Task: estimate the DFT (LDA) result for a nanosheet of Mo<sub>3</sub>SeS<sub>2</sub>Te<sub>3</sub> (remark: doubtful: the cell and its end members may not have kept one structure).
Answer: mixing enthalpy ΔH<sub>mix</sub> with respect to MoSeTe and MoSTe in the same 2D structure -3.401 meV atom⁻¹